Relaxed structures from a DFT study of In on Si's site near the interface of amorphous SiO2 on amorphous InGaZnO4

They can include metastable forms and reference structures, such as a clean host or a free molecule. Learned potentials proposed many of the starting structures, and made any amorphous part.

A periodic cell (Ga20In21O150Si34Zn20, net moment 1 μB), relaxed in r2SCAN:
245
Lattice="11 0 0 0 11 0 0 0 26.3236" pbc="T T T"
O 7.562 9.937 0.133
O 6.959 4.443 0.212
O 4.394 7.289 0.178
Si 9.258 10.093 0.163
O 6.569 1.818 0.33
O 4.546 10.193 0.279
Zn 0.589 5.636 0.398
Zn 8.788 2.163 0.508
O 4.595 3.841 0.487
Ga 6.172 0.072 0.691
O 9.629 0.529 0.708
O 2.118 2.232 0.675
O 1.554 7.374 0.788
O 1.912 10.162 0.924
O 9.681 5.919 0.99
In 5.53 5.773 1.085
O 6.874 7.358 1.093
O 9.976 8.995 1.149
Zn 3.009 3.76 1.795
Ga 0.884 8.726 1.929
In 8.796 7.459 1.969
In 1.8 0.89 2.201
O 9.135 3.138 2.161
O 1.123 4.63 2.157
O 6.034 10.784 2.495
Zn 4.509 9.377 2.598
O 4.343 5.374 2.747
Ga 10.743 3.57 2.874
O 2.65 8.437 2.966
O 10.874 7.469 3.138
O 6.077 2.837 3.197
O 0.662 10.245 3.234
O 3.439 10.916 3.318
Zn 7.906 2.361 3.354
O 3.215 2.536 3.356
O 0.578 2.049 3.539
O 8.176 8.525 3.715
Ga 5.57 4.477 3.844
Zn 0.85 5.901 3.758
Zn 3.682 6.969 3.751
In 4.996 1.204 3.919
O 7.043 5.606 3.919
Zn 7.344 10.246 3.883
O 5.15 8.234 4.199
Ga 2.21 9.832 4.226
O 8.534 0.783 4.274
O 10.37 4.53 4.489
In 10.616 0.571 4.739
Zn 6.827 7.392 4.836
O 2.378 6.144 4.937
In 9.94 8.166 4.877
Ga 2.459 2.224 5.016
O 6.085 10.925 5.298
O 1.782 0.542 5.444
In 8.428 4.92 5.359
O 4.788 4.65 5.501
O 7.24 3.189 5.723
O 4.219 1.951 5.818
O 2.706 8.994 5.773
O 10.723 9.781 5.836
O 8.566 6.936 5.939
Zn 4.978 9.272 5.93
O 1.851 3.531 6.229
O 0.161 6.979 6.184
O 10.043 1.88 6.33
Zn 10.866 3.656 6.316
Ga 3.124 4.965 6.262
In 7.836 1.239 6.372
Ga 1.875 7.504 6.504
Ga 5.619 3.537 6.781
O 6.182 7.928 6.915
O 8.255 10.414 7.243
O 9.399 4.735 7.321
In 2.004 10.472 7.287
Ga 4.492 0.959 7.385
O 2.978 6.36 7.452
Ga 9.97 6.596 7.572
O 4.299 10.156 7.596
O 6.057 1.814 7.738
Zn 10.084 9.79 7.682
O 6.51 4.89 7.825
Ga 7.51 8.838 7.794
O 3.957 3.888 7.874
O 1.55 8.609 8.21
O 2.844 1.226 8.259
Zn 10.315 1.652 8.316
Ga 2.381 2.991 8.418
Zn 5.655 6.646 8.363
O 9.173 8.114 8.383
O 0.336 0.031 8.465
O 8.425 2.159 8.542
Ga 7.965 3.995 8.599
O 0.55 3.221 8.705
O 0.313 6.122 8.847
In 2.275 6.929 9.395
O 4.339 7.671 9.478
O 6.87 9.272 9.489
Ga 6.769 1.458 9.596
Zn 4.824 4.11 9.736
Ga 10.796 4.594 9.719
In 4.773 9.645 9.743
O 6.591 3.31 10.048
O 8.942 4.833 9.969
Zn 0.958 9.615 9.97
O 5.112 0.669 10.052
O 3.106 3.051 10.227
O 6.367 6.307 10.401
O 3.584 5.559 10.538
O 2.814 10.099 10.745
O 10.279 10.272 10.726
In 8.462 9.316 10.783
In 3.137 1.116 10.872
O 7.799 0.837 11.08
O 1.425 7.981 11.094
Ga 7.969 5.915 11.159
O 0.657 4.967 11.31
Ga 4.809 6.798 11.273
O 9.941 2.636 11.355
Ga 10.508 0.887 11.619
Zn 2.521 4.29 11.571
O 9.058 7.318 11.606
In 7.919 2.883 11.8
O 1.26 1.427 11.895
O 4.767 8.539 12.037
In 0.22 6.867 12.348
O 5.763 2.645 12.518
O 7.61 4.805 12.585
Zn 10.947 3.769 12.684
In 2.715 8.981 12.71
O 7.549 9.387 12.672
O 3.636 1.094 12.991
Zn 7.908 0.294 13.133
O 4.58 5.841 13.066
O 9.93 0.065 13.249
Si 5.11 1.479 13.503
O 2.447 4.309 13.461
O 2.204 6.996 13.455
Ga 5.784 9.2 13.511
O 5.985 0.138 13.614
O 10.308 5.456 13.597
Zn 8.539 7.92 13.55
O 10.443 8.411 13.603
In 5.972 4.415 13.846
O 1.343 10.242 13.838
O 8.271 2.135 13.869
Si 3.123 5.723 13.911
In 1.746 1.452 13.965
Si 10.758 9.915 14.076
O 10.935 2.582 14.18
O 6.683 7.831 14.473
O 4.09 9.306 14.495
O 5.182 2.594 14.7
Si 9.471 2.52 14.909
Si 9.818 5.44 15.138
O 8.706 6.646 15.32
O 9.135 4.016 15.459
O 6.402 5.336 15.549
O 3.506 5.735 15.486
O 10.196 10.02 15.592
Si 7.073 6.764 15.652
O 2.422 1.893 15.789
O 0.077 5.717 16.088
Si 4.093 9.717 16.089
O 9.632 1.524 16.162
O 5.324 10.749 16.267
O 2.755 10.444 16.622
O 7.825 10.757 16.61
Si 9.42 10.992 16.631
O 4.4 3.775 17.032
Si 3.636 5.189 17.014
O 4.39 8.457 17.028
Si 2.543 1 17.112
O 6.793 7.368 17.117
Si 6.45 0.273 17.295
O 6.291 1.883 17.419
O 2.131 5.046 17.604
Si 0.585 5.524 17.607
Si 5.372 7.517 17.901
O 1.222 1.092 18.023
Si 4.945 2.61 17.998
O 4.539 6.139 17.978
O 3.783 1.478 18.055
O 10.008 10.706 18.096
O 10.624 4.455 18.349
O 0.463 6.975 18.317
O 6.325 10.659 18.782
Si 10.963 0.711 18.942
O 10.042 2.01 19.216
O 5.781 8.158 19.332
O 5.312 3.208 19.459
Si 10.39 3.52 19.655
O 2.506 7.965 19.677
Si 1.012 7.332 19.791
Si 5.731 9.69 19.921
O 4.155 9.96 20.186
O 0.458 0.027 20.303
O 3.141 4.295 20.427
O 0.744 3.415 20.511
O 0.067 8.432 20.515
O 9.176 4.101 20.57
O 1.07 5.977 20.644
Si 4.695 4.031 20.702
O 5.389 5.473 20.933
Si 3.262 8.789 20.858
Si 1.701 4.559 21.132
Si 0.583 9.766 21.296
O 6.481 9.925 21.321
O 4.178 7.772 21.712
O 2.12 9.506 21.751
O 4.882 3.171 22.084
Si 8.828 3.96 22.142
Si 5.24 6.606 22.101
O 6.736 7.232 22.224
O 7.49 3.078 22.341
O 10.737 10.065 22.619
O 1.777 4.539 22.703
O 8.609 5.427 22.834
O 10.096 3.307 22.902
Si 6.611 10.432 22.869
O 6.012 0.946 22.996
Si 6.097 2.551 22.978
O 9.111 8.064 22.971
Si 8.009 6.905 23.134
O 8.21 10.575 23.12
Si 9.443 9.59 23.428
O 4.837 5.969 23.519
In 3.321 4.696 23.969
O 5.941 9.459 23.962
O 5.924 3.163 24.476
Si 10.502 3.357 24.474
O 3.232 2.827 24.654
O 7.619 6.828 24.732
O 0.61 2.241 24.831
O 9.758 9.667 25.006
O 2.579 0.405 25.093
O 10.802 4.856 25.055
O 9.042 3.107 25.222
O 2.78 8.732 25.213
Si 2.131 1.958 25.362
O 2.442 5.875 25.424
In 6.243 8.295 25.605
In 8.704 5.224 25.666
Si 2.8 7.311 26.029
Si 2.972 10.143 25.995
Si 5.928 3.23 26.091

A periodic cell (Ga20In21O150Si34Zn20, charge -1), relaxed in r2SCAN:
245
Lattice="11 0 0 0 11 0 0 0 26.3236" pbc="T T T"
O 6.803 4.613 0.055
Si 9.376 10.125 0.128
Si 2.902 7.612 0.234
O 7.699 10.078 0.15
O 9.872 0.58 0.482
O 6.87 1.95 0.452
Zn 9.022 2.238 0.519
O 4.641 3.622 0.591
Zn 0.459 5.651 0.595
O 2.168 2.23 0.691
O 9.562 6.1 0.679
O 1.34 7.496 0.691
Ga 6.352 0.229 0.761
In 5.196 5.853 0.918
O 6.648 7.399 0.861
O 2.507 10.254 0.994
O 9.88 9.026 1.228
O 4.015 7.803 1.422
Zn 3.005 3.684 1.879
In 8.555 7.427 1.873
Ga 0.564 8.541 2.117
In 1.909 0.824 2.225
O 9.127 3.159 2.216
O 1.064 4.66 2.236
O 5.979 10.75 2.467
Zn 4.601 9.242 2.608
O 4.23 5.243 2.693
Ga 10.744 3.537 2.958
O 10.464 7.232 3.078
O 0.614 10.256 3.096
O 5.97 2.701 3.208
O 1.965 8.08 3.317
O 3.159 2.317 3.39
Zn 7.827 2.387 3.361
O 0.568 1.995 3.509
O 3.465 10.613 3.473
O 7.963 8.447 3.621
Zn 3.523 6.896 3.654
Ga 5.507 4.388 3.763
O 6.968 5.524 3.835
Zn 0.741 5.935 3.921
Zn 7.317 10.213 3.861
In 4.938 1.06 4.027
O 8.487 0.754 4.194
O 4.991 8.096 4.251
Ga 2.061 9.703 4.272
O 10.337 4.468 4.555
In 10.556 0.539 4.654
Zn 6.675 7.287 4.834
In 9.72 8.076 4.839
O 2.354 6.009 4.989
Ga 2.417 2.077 5.104
In 8.362 4.862 5.333
O 6.114 10.794 5.301
O 1.648 0.411 5.442
O 4.731 4.484 5.443
O 7.24 3.113 5.621
O 10.499 9.725 5.691
O 2.653 8.925 5.832
O 4.114 1.748 5.897
O 8.401 6.86 5.864
Zn 4.896 9.216 5.96
O 0.093 6.953 6.097
In 7.836 1.174 6.333
O 10.017 1.787 6.305
O 1.813 3.428 6.282
Ga 3.117 4.867 6.295
Zn 10.813 3.575 6.359
Ga 1.838 7.404 6.494
Ga 5.633 3.494 6.752
O 6.128 7.918 6.972
O 9.384 4.719 7.289
In 1.99 10.395 7.322
O 8.165 10.442 7.427
O 2.942 6.279 7.474
Ga 9.97 6.54 7.545
Ga 4.435 0.935 7.627
O 6.064 1.79 7.602
Zn 10.025 9.729 7.589
O 4.23 10.108 7.62
O 6.531 4.895 7.694
O 3.956 3.81 7.878
Ga 7.46 8.799 7.873
O 9.156 8.052 8.249
O 1.473 8.538 8.21
O 2.694 1.185 8.28
Zn 10.269 1.574 8.332
Ga 2.32 2.964 8.412
Zn 5.636 6.591 8.386
O 0.251 10.925 8.446
O 8.421 2.19 8.461
Ga 7.93 4.012 8.592
O 0.481 3.175 8.73
O 0.326 6.076 8.789
Ga 6.755 1.471 9.413
In 2.252 6.917 9.406
O 4.311 7.618 9.5
O 6.829 9.113 9.599
O 4.996 0.707 9.727
Ga 10.745 4.597 9.682
Zn 4.772 4.065 9.806
In 4.739 9.602 9.753
O 6.57 3.303 9.92
O 8.914 4.872 9.932
Zn 0.869 9.607 9.983
O 3.051 3.033 10.22
O 6.297 6.159 10.42
O 3.492 5.532 10.581
O 2.8 10.105 10.744
O 7.643 0.726 10.851
In 3.106 1.118 10.94
In 8.33 9.684 10.899
O 10.295 10.344 10.882
O 1.367 7.986 11.084
Ga 7.926 5.863 11.209
O 0.526 4.965 11.323
Ga 4.775 6.738 11.303
O 9.76 2.533 11.415
Zn 2.354 4.263 11.536
O 8.974 7.306 11.662
Ga 10.569 0.915 11.841
In 7.726 2.68 11.793
O 1.263 1.615 11.975
O 4.763 8.524 12.018
O 5.704 2.562 12.35
In 0.127 6.922 12.346
Zn 10.549 3.861 12.611
O 7.623 4.66 12.579
In 2.692 8.956 12.705
O 7.592 9.516 12.841
O 3.599 1.141 13.028
O 4.585 5.754 13.063
O 9.925 0.092 13.434
O 2.199 6.898 13.378
Si 5.099 1.569 13.515
O 2.474 4.202 13.465
Zn 8.514 7.922 13.532
Ga 5.763 9.232 13.49
O 5.939 0.176 13.612
O 10.258 5.526 13.651
O 10.41 8.422 13.701
Zn 7.912 0.243 13.795
O 1.376 10.187 13.751
In 5.961 4.241 13.885
Si 3.135 5.662 13.883
In 1.916 2.068 13.989
O 8.229 2.155 14.026
O 10.873 2.734 14.134
Si 10.844 9.916 14.148
O 6.622 7.766 14.359
O 4.092 9.283 14.478
O 5.08 2.554 14.772
Si 9.486 2.611 14.974
Si 9.78 5.516 15.194
O 8.655 6.699 15.371
O 6.381 5.315 15.523
O 3.456 5.712 15.467
O 9.123 4.086 15.553
Si 7.001 6.759 15.587
O 10.407 10.075 15.721
O 2.114 2.095 15.974
Si 4.087 9.779 16.038
O 0.042 5.805 16.139
O 9.786 1.624 16.214
O 5.408 10.697 16.215
O 7.929 10.887 16.345
O 2.784 10.608 16.479
Si 9.538 0.086 16.63
Si 3.613 5.199 17.002
O 6.676 7.448 17.006
Si 2.502 1.082 17.138
O 4.422 3.826 17.065
O 4.272 8.552 17.053
Si 6.551 0.298 17.158
O 6.337 1.887 17.363
O 2.109 5.024 17.592
Si 0.617 5.649 17.634
Si 5.293 7.587 17.846
O 4.463 6.212 17.948
O 3.818 1.509 18.008
Si 4.996 2.624 17.95
O 1.297 0.956 18.213
O 0.672 7.164 18.226
O 9.904 10.866 18.177
O 10.609 4.71 18.499
O 6.593 10.613 18.616
Si 10.935 0.793 19.039
O 10.148 2.191 19.259
O 5.808 8.192 19.265
O 5.422 3.206 19.41
O 2.736 8.298 19.542
Si 1.33 7.495 19.662
Si 10.43 3.699 19.752
Si 5.994 9.721 19.814
O 1.606 6.074 20.331
O 4.492 10.152 20.25
O 0.251 0.089 20.452
O 3.2 3.922 20.539
O 0.345 8.445 20.537
O 0.748 3.638 20.644
Si 4.79 3.966 20.69
O 9.223 4.205 20.742
O 5.193 5.525 20.837
Si 3.477 9.018 20.803
Si 1.889 4.679 21.103
O 6.917 9.917 21.117
Si 0.733 9.821 21.322
O 2.323 9.797 21.629
O 4.237 7.9 21.687
O 5.236 3.202 22.043
Si 5.166 6.61 22.056
O 6.742 7.08 22.071
Si 9.024 4.05 22.336
O 1.883 5.023 22.637
O 7.797 3.066 22.662
Si 6.933 10.467 22.655
O 6.247 0.925 22.788
O 9.105 8.123 22.802
O 0.02 9.89 22.757
Si 6.308 2.515 23.009
O 8.509 10.685 23.029
O 10.377 3.595 23.073
O 8.669 5.499 23.067
Si 7.977 7.01 23.059
Si 9.6 9.559 23.403
O 4.739 5.991 23.469
O 6.26 9.413 23.651
In 3.054 5.016 24.244
O 5.987 2.902 24.549
O 3.202 3.048 24.646
Si 10.908 3.53 24.613
O 7.57 7.058 24.639
O 0.715 2.144 24.816
O 2.823 0.5 25.042
O 9.773 9.495 25.006
O 0.754 4.798 25.185
Si 2.255 2.013 25.373
O 3.16 8.737 25.385
O 9.473 3.504 25.451
In 8.482 5.355 25.483
In 6.398 8.633 25.497
Si 3.339 10.277 25.947
O 3.391 6.135 26.018
Si 5.981 3.208 26.136
O 5 10.346 26.158

A periodic cell (Ga20In21O150Si34Zn20, net moment 1 μB), relaxed in r2SCAN:
245
Lattice="11 0 0 0 11 0 0 0 26.3236" pbc="T T T"
O 6.484 4.546 0.036
Si 9.444 10.118 0.097
O 7.775 10.099 0.219
O 10.041 0.562 0.318
O 7.105 1.917 0.341
Si 2.901 7.721 0.256
Zn 9.193 2.211 0.444
O 4.639 2.662 0.448
Zn 0.393 5.759 0.589
O 9.478 6.092 0.713
O 1.35 7.571 0.728
Ga 6.409 0.267 0.775
O 6.729 7.432 0.802
O 1.989 2.379 0.875
In 5.204 6.056 0.966
O 9.94 9.05 1.229
O 2.931 10.454 1.181
O 4.018 7.87 1.454
In 8.581 7.499 1.896
O 9.106 3.14 2.14
Zn 2.714 3.824 2.145
Ga 0.555 8.583 2.193
In 1.953 0.895 2.347
O 0.931 4.758 2.268
O 4.179 5.168 2.546
O 5.916 10.823 2.455
Zn 4.422 9.413 2.61
Ga 10.656 3.564 2.974
O 5.941 2.724 3.114
O 10.451 7.296 3.131
O 0.622 10.347 3.084
Zn 7.801 2.395 3.305
O 1.993 8.21 3.331
O 3.13 2.424 3.508
O 0.532 2.065 3.557
O 7.938 8.512 3.601
Ga 5.451 4.387 3.717
Zn 3.475 6.969 3.695
O 3.426 10.726 3.688
O 6.887 5.546 3.765
Zn 7.254 10.258 3.847
Zn 0.603 5.943 4.048
In 4.942 1.144 4.075
O 8.464 0.778 4.164
O 4.945 8.152 4.223
Ga 1.979 9.779 4.376
O 10.213 4.48 4.562
In 10.52 0.581 4.67
Zn 6.609 7.324 4.762
O 2.317 6.002 4.928
In 9.636 8.116 4.893
Ga 2.412 2.111 5.215
O 6.091 10.841 5.311
O 4.682 4.515 5.399
In 8.23 4.885 5.367
O 1.599 0.474 5.529
O 7.151 3.099 5.565
O 10.616 9.709 5.642
O 8.273 6.892 5.801
O 2.626 8.941 5.877
O 4.133 1.832 5.968
Zn 4.864 9.244 5.968
O 0.046 6.922 6.091
In 7.797 1.188 6.336
O 9.962 1.8 6.316
O 1.76 3.481 6.328
Ga 3.08 4.912 6.28
Zn 10.747 3.588 6.359
Ga 1.767 7.454 6.537
Ga 5.549 3.475 6.726
O 6.078 7.95 6.987
O 9.332 4.739 7.271
O 8.213 10.378 7.265
O 2.897 6.317 7.449
In 1.99 10.41 7.386
O 6.061 1.799 7.63
O 6.508 4.885 7.637
Ga 9.989 6.505 7.603
Zn 10.059 9.708 7.556
O 4.204 10.131 7.639
Ga 4.43 0.953 7.703
Ga 7.458 8.801 7.843
O 3.925 3.86 7.874
O 9.155 8.036 8.201
O 1.399 8.529 8.212
O 2.674 1.223 8.298
Zn 10.241 1.571 8.347
Ga 2.287 3.004 8.421
Zn 5.623 6.594 8.367
O 8.398 2.196 8.469
O 0.227 10.926 8.454
Ga 7.888 4.02 8.593
O 0.445 3.16 8.756
O 0.335 6.026 8.809
Ga 6.735 1.505 9.446
In 2.24 6.921 9.415
O 4.293 7.627 9.487
O 6.85 9.188 9.563
O 4.978 0.721 9.739
Ga 10.719 4.561 9.732
Zn 4.75 4.083 9.809
In 4.744 9.602 9.772
O 6.549 3.338 9.925
O 8.892 4.898 9.91
Zn 0.837 9.621 10.016
O 3.038 3.05 10.217
O 6.291 6.189 10.396
O 3.477 5.543 10.58
O 2.78 10.114 10.72
O 7.633 0.759 10.869
In 3.067 1.129 10.935
In 8.316 9.721 10.922
O 10.275 10.386 10.886
O 1.351 7.994 11.079
Ga 7.912 5.876 11.204
O 0.516 4.972 11.346
Ga 4.768 6.745 11.294
O 9.759 2.578 11.419
Zn 2.344 4.266 11.544
O 8.969 7.311 11.656
In 7.729 2.696 11.828
Ga 10.555 0.952 11.854
O 1.249 1.652 11.982
O 4.766 8.545 11.989
O 5.695 2.565 12.34
In 0.118 6.927 12.351
O 7.601 4.681 12.577
Zn 10.564 3.872 12.656
In 2.687 8.961 12.694
O 7.592 9.53 12.859
O 3.584 1.132 13.011
O 4.573 5.761 13.047
O 9.909 0.11 13.433
O 2.191 6.905 13.367
Si 5.083 1.565 13.496
O 2.465 4.205 13.469
Zn 8.511 7.924 13.525
Ga 5.759 9.233 13.484
O 5.928 0.178 13.605
O 10.272 5.538 13.679
O 10.406 8.44 13.68
O 1.371 10.211 13.71
Zn 7.899 0.248 13.858
In 5.933 4.241 13.878
Si 3.125 5.669 13.873
In 1.92 2.063 14.008
O 8.224 2.175 14.046
Si 10.844 9.933 14.121
O 10.871 2.724 14.158
O 6.606 7.734 14.31
O 4.076 9.255 14.457
O 5.042 2.55 14.752
Si 9.483 2.62 15.002
Si 9.784 5.535 15.22
O 8.648 6.711 15.366
O 6.389 5.299 15.512
O 3.456 5.712 15.454
O 9.145 4.099 15.583
Si 6.991 6.751 15.556
O 10.442 10.083 15.7
O 2.078 2.076 15.998
Si 4.068 9.743 16.021
O 9.767 1.62 16.238
O 0.034 5.854 16.179
O 5.416 10.622 16.182
O 7.941 10.851 16.275
O 2.784 10.599 16.461
Si 9.546 0.066 16.608
O 4.434 3.793 17.009
Si 3.621 5.161 16.974
O 6.643 7.461 16.956
O 4.218 8.514 17.043
Si 6.561 0.248 17.102
Si 2.496 1.058 17.15
O 6.343 1.836 17.286
O 2.124 4.963 17.572
Si 0.626 5.56 17.646
Si 5.268 7.555 17.809
Si 5.021 2.594 17.889
O 4.468 6.167 17.927
O 3.83 1.493 17.993
O 9.899 10.796 18.149
O 1.304 0.897 18.243
O 10.634 4.543 18.427
O 0.677 6.984 18.415
O 6.619 10.567 18.559
Si 10.928 0.692 19.044
O 5.797 8.145 19.227
O 10.118 2.073 19.3
O 5.515 3.206 19.32
O 2.748 8.186 19.591
Si 10.457 3.589 19.716
Si 6.009 9.675 19.749
Si 1.379 7.34 19.816
O 4.509 10.123 20.187
O 3.273 3.804 20.418
O 0.221 10.948 20.442
O 0.803 3.507 20.567
Si 4.857 3.939 20.6
O 1.706 5.984 20.618
O 9.302 4.196 20.707
O 0.397 8.308 20.672
O 5.159 5.517 20.787
Si 3.505 9.002 20.781
O 6.96 9.837 21.036
Si 1.974 4.458 21.114
Si 0.763 9.739 21.354
O 2.361 9.795 21.61
O 4.287 7.923 21.693
O 5.361 3.191 21.946
Si 5.18 6.601 22.003
O 6.761 7.028 22.027
Si 9.075 4.019 22.291
O 7.933 2.921 22.558
Si 6.999 10.404 22.558
O 6.293 0.856 22.656
O 2.044 4.43 22.696
O 9.126 8.031 22.798
O 0.075 9.812 22.807
Si 6.421 2.438 22.87
O 8.572 10.618 22.943
O 8.609 5.411 23.038
Si 7.978 6.93 23.034
O 10.443 3.658 23.054
O 4.725 6 23.419
Si 9.623 9.474 23.378
O 6.341 9.362 23.577
In 3.024 5.186 24.24
O 6.123 2.83 24.418
Si 10.999 3.71 24.574
O 7.536 6.978 24.612
O 0.913 2.394 24.811
O 9.709 9.392 24.991
O 3.377 3.316 25.128
O 0.808 5.026 25.126
O 2.883 0.687 25.212
In 6.546 8.695 25.445
O 9.581 3.626 25.464
O 3.11 8.911 25.468
Si 2.318 2.175 25.605
In 8.312 5.304 25.594
Si 6.027 2.995 26.007
O 3.441 6.273 25.999
Si 3.495 10.422 26.006
O 5.156 10.405 26.018

A periodic cell (Ga20In21O150Si34Zn20, net moment 1 μB), relaxed in r2SCAN:
245
Lattice="11 0 0 0 11 0 0 0 26.3236" pbc="T T T"
O 6.822 4.587 0.031
Si 9.389 10.103 0.12
O 7.712 10.054 0.155
Si 2.911 7.584 0.268
O 9.898 0.552 0.483
O 6.903 1.929 0.457
Zn 9.056 2.212 0.472
O 4.673 3.579 0.59
Zn 0.448 5.633 0.567
O 2.16 2.211 0.694
O 9.555 6.084 0.662
O 1.347 7.473 0.72
Ga 6.373 0.21 0.762
In 5.219 5.811 0.892
O 6.625 7.393 0.851
O 2.536 10.23 1.02
O 9.884 9.008 1.23
O 3.989 7.765 1.494
In 8.539 7.415 1.845
Zn 3.042 3.645 1.856
Ga 0.554 8.526 2.124
In 1.922 0.802 2.224
O 9.167 3.11 2.19
O 1.066 4.628 2.208
O 5.988 10.746 2.475
Zn 4.627 9.241 2.618
O 4.256 5.204 2.676
Ga 10.764 3.501 2.952
O 10.444 7.206 3.06
O 0.62 10.242 3.104
O 5.989 2.683 3.227
Zn 7.839 2.362 3.299
O 3.175 2.282 3.38
O 1.92 8.039 3.383
O 3.475 10.579 3.511
O 0.61 1.987 3.566
Zn 3.547 6.884 3.557
O 7.951 8.43 3.611
Ga 5.526 4.373 3.766
O 6.979 5.519 3.842
Zn 0.746 5.898 3.812
Zn 7.336 10.207 3.855
In 4.942 1.049 4.041
O 8.496 0.759 4.197
O 4.978 8.084 4.282
Ga 2.059 9.691 4.294
O 10.349 4.442 4.544
In 10.553 0.523 4.656
Zn 6.676 7.277 4.845
In 9.714 8.059 4.814
O 2.377 5.908 4.905
Ga 2.388 2.045 5.084
In 8.383 4.851 5.32
O 6.147 10.795 5.31
O 4.751 4.459 5.448
O 1.629 0.368 5.466
O 7.258 3.12 5.65
O 10.425 9.725 5.694
O 4.076 1.709 5.893
O 8.42 6.845 5.873
O 2.595 8.89 5.879
Zn 4.928 9.218 5.973
O 0.095 6.969 6.081
Ga 1.887 7.248 6.215
In 7.815 1.166 6.324
O 10.031 1.763 6.341
O 1.807 3.397 6.281
Ga 3.136 4.8 6.301
Zn 10.818 3.573 6.358
Ga 5.67 3.513 6.77
O 6.157 7.93 6.982
O 9.4 4.72 7.291
In 2.007 10.382 7.343
O 2.887 6.278 7.411
Ga 9.963 6.555 7.525
O 8.145 10.492 7.507
Ga 4.423 0.943 7.63
O 6.052 1.803 7.599
Zn 10 9.753 7.579
O 4.231 10.11 7.61
O 6.534 4.917 7.715
O 3.945 3.812 7.877
Ga 7.46 8.827 7.907
O 9.165 8.077 8.242
O 2.676 1.176 8.297
Zn 10.237 1.619 8.36
Ga 2.313 2.959 8.432
Zn 5.675 6.617 8.414
O 1.451 8.688 8.421
O 8.41 2.217 8.47
O 0.203 10.96 8.483
Ga 7.93 4.034 8.609
O 0.477 3.192 8.747
O 0.322 6.111 8.776
Ga 6.753 1.475 9.409
In 2.249 6.938 9.352
O 4.302 7.628 9.476
O 6.823 9.096 9.634
O 4.994 0.71 9.719
Ga 10.741 4.637 9.675
Zn 4.773 4.081 9.819
In 4.726 9.608 9.776
O 6.566 3.305 9.927
O 8.911 4.912 9.931
Zn 0.811 9.611 9.998
O 3.06 3.044 10.226
O 6.274 6.155 10.426
O 3.46 5.557 10.561
O 7.645 0.72 10.845
O 2.798 10.127 10.781
In 8.321 9.677 10.941
O 10.311 10.366 10.906
In 3.111 1.135 10.966
O 1.339 8.021 11.084
Ga 7.912 5.883 11.217
O 0.509 4.993 11.322
Ga 4.75 6.747 11.302
O 9.748 2.546 11.408
Zn 2.334 4.28 11.527
O 8.95 7.342 11.663
In 7.716 2.672 11.81
Ga 10.577 0.954 11.879
O 1.264 1.658 11.981
O 4.761 8.536 12.008
O 5.69 2.563 12.348
In 0.121 6.939 12.361
Zn 10.526 3.886 12.607
O 7.617 4.666 12.574
In 2.694 8.995 12.724
O 7.596 9.533 12.884
O 4.571 5.758 13.046
O 3.585 1.152 13.051
O 9.905 0.099 13.429
O 2.196 6.921 13.357
Si 5.09 1.575 13.523
O 2.453 4.225 13.456
Ga 5.756 9.236 13.496
O 5.929 0.184 13.612
Zn 8.508 7.926 13.558
O 10.239 5.546 13.65
O 10.405 8.437 13.703
O 1.36 10.217 13.747
Zn 7.894 0.247 13.885
In 5.956 4.258 13.884
Si 3.125 5.679 13.876
In 1.91 2.105 14.007
O 8.217 2.169 14.032
O 10.853 2.744 14.118
Si 10.834 9.933 14.15
O 6.596 7.749 14.34
O 4.083 9.29 14.477
O 5.08 2.572 14.77
Si 9.476 2.63 14.978
Si 9.77 5.536 15.201
O 8.638 6.717 15.368
O 6.377 5.315 15.528
O 3.452 5.725 15.456
O 9.118 4.105 15.555
Si 6.982 6.765 15.585
O 10.396 10.091 15.719
O 2.099 2.126 15.988
Si 4.075 9.794 16.04
O 0.034 5.835 16.136
O 9.783 1.64 16.211
O 5.404 10.701 16.207
O 7.921 10.911 16.316
O 2.776 10.636 16.46
Si 9.531 0.103 16.631
Si 3.604 5.205 16.994
O 6.651 7.47 16.991
Si 2.491 1.101 17.143
O 4.417 3.835 17.058
O 4.249 8.569 17.057
Si 6.543 0.306 17.154
O 6.327 1.893 17.358
O 2.099 5.026 17.574
Si 0.614 5.663 17.631
Si 5.274 7.599 17.843
O 4.449 6.222 17.939
O 3.81 1.522 18.01
Si 4.99 2.636 17.952
O 1.285 0.954 18.212
O 0.685 7.171 18.233
O 9.885 10.877 18.176
O 10.6 4.721 18.485
O 6.602 10.608 18.602
Si 10.923 0.798 19.041
O 10.137 2.198 19.25
O 5.801 8.194 19.26
O 5.428 3.222 19.406
O 2.75 8.305 19.549
Si 10.423 3.707 19.737
Si 1.347 7.498 19.669
Si 6.004 9.721 19.807
O 1.628 6.076 20.337
O 4.508 10.163 20.254
O 0.237 0.091 20.452
O 3.2 3.901 20.528
O 0.36 8.446 20.544
O 0.744 3.643 20.624
Si 4.788 3.971 20.689
O 9.22 4.215 20.731
O 5.163 5.536 20.844
Si 3.486 9.035 20.808
Si 1.895 4.668 21.091
O 6.941 9.902 21.104
Si 0.738 9.829 21.321
O 2.329 9.822 21.623
O 4.24 7.919 21.702
O 5.245 3.216 22.045
Si 5.158 6.62 22.063
O 6.74 7.071 22.07
Si 9.03 4.045 22.323
O 1.891 4.986 22.632
Si 6.942 10.461 22.638
O 6.254 0.919 22.743
O 7.808 3.06 22.657
O 9.111 8.117 22.789
O 0.027 9.89 22.759
Si 6.318 2.503 22.99
Si 7.982 7.006 23.047
O 8.511 10.676 23.039
O 10.388 3.591 23.053
O 8.675 5.492 23.067
Si 9.607 9.55 23.397
O 4.737 6.008 23.485
O 6.251 9.42 23.638
In 3.061 5.008 24.238
O 6.003 2.855 24.543
Si 10.928 3.522 24.587
O 7.58 7.055 24.631
O 3.218 3.041 24.669
O 0.732 2.135 24.798
O 9.78 9.47 25.002
O 2.831 0.479 25.062
O 0.774 4.79 25.167
Si 2.263 1.996 25.373
O 9.498 3.496 25.433
In 8.495 5.339 25.446
O 3.188 8.708 25.424
In 6.404 8.624 25.471
O 3.4 6.112 26.043
Si 3.357 10.258 25.964
Si 6.008 3.174 26.122
O 5.015 10.329 26.172
